According to DD-RSH-CAM, interstitial K in Bi3SbTe6 [R-3m, no. 166] (an ordered alloy) has a nearest-neighbour K–Te distance, charge state +1 of 3.14 Å.